Crystal & System & Functional & Remark & Co 2p3/2 binding energy (referenced to the Fermi level, calibrated to one measured line) [eV] \\
\hline
bare Co(0001) & surface Co atom (bonded to 9 Co, and to S of the adsorbate; 0.1 Å above the adsorbate-free surface's top heavy atom; one of 3 alike) beside reacted SF4 (split into F2S (on Co) and 2 × F (on Co)), coverage 1.19 per nm² & PBEsol ΔSCF on r2SCAN+rVV10 geometries & its lab check passed, but had no case like this; its calibration, in a metal, may not carry over; other products may be lower; about the mean of a spin-split line & 778.39 \\